Calculated properties

CsZnVF6 (Imma) by r²SCAN → largest atomic spin magnetic moment 1.860 μ_B
Co2 Fe1 Ni1 (Pmm2) by PBE (remark: doubtful) → largest atomic spin magnetic moment 2.654 μ_B
Ba2 Ir1 La1 O6 (R-3), -1.2% biaxial strain in the (0001) plane by HSE06 → largest atomic spin magnetic moment 1.289 μ_B
Ag3 Mn2 Ni3 (P-4m2) by PBE → largest atomic spin magnetic moment 3.898 μ_B